Si2GeC in P-4m2 by GGA-PBEsol => DOS within ~0.4 eV of E_F 0.186 states/eV per atom, highest Γ-point phonon frequency of the simulation cell 612.3 cm⁻¹
HfZr3CN3 in R3m, neutral Zr-on-Hf antisite, 32-atom cell by GGA-PBE => DOS within ~0.4 eV of E_F 0.286 states/eV per atom
Mg2AlIn in P2/m, Zn substituting for Al, 1 in 8 by GGA-PBEsol => DOS within ~0.4 eV of E_F 0.394 states/eV per atom
molybdenum, neutral nitrogen interstitial defect, 32-atom simulation cell by r²SCAN => DOS within ~0.4 eV of E_F 0.650 states/eV per atom
B2 PdCu, neutral copper vacancy, 32-atom simulation cell by r²SCAN (remark: doubtful) => DOS within ~0.4 eV of E_F 0.658 states/eV per atom
SnGe9 in Cm, germanium-site silicon (site 5 of 9), 1 in every 27 substituted by GGA-PBEsol => DOS within ~0.4 eV of E_F 0.063 states/eV per atom
NbMoSSe3 in P3m1, As substituting for S, 1 in 4 by GGA-PBE => DOS within ~0.4 eV of E_F 0.375 states/eV per atom
LiMg2Pt in R-3m, neutral magnesium-on-lithium antisite defect, biaxially strained by +2% in the (111) plane, cell of 32 atoms by r2SCAN+rVV10 => DOS within ~0.4 eV of E_F 0.340 states/eV per atom